DFT results

1. monoclinic GaTeBr<sub>3</sub>Cl<sub>4</sub> [Cm]: r2SCAN+D4 ⁷⁹Br NQR frequency 250.0 MHz